Formula	Case	Method	Remark	Computed mean position of the second-lowest majority-spin Re d level in the band gap above the VBM [eV]	Computed bottom of the second-lowest majority-spin Re d level in the gap (above the valence band edge) [eV]	Computed top of the second-lowest majority-spin Re d level in the gap (above the valence band edge) [eV]	Occupancy of the second-lowest-lying majority-spin Re d gap state [%]	Share on Re of the second-lowest majority-spin Re d level in the gap [%]
β-Ga$_{2}$O$_{3}$ (C2/m) with substitutional Re_Ga at a concentration of 1.6×10²¹ cm⁻³ (4.17% of Ga sites)	periodic array of neutral dopants, site beside 6 O, at the undoped r2SCAN lattice, site symmetry m, no spin-orbit coupling	HSE06 on r2SCAN geometries	not checked against measurements	3.30	3.27	3.33	100	82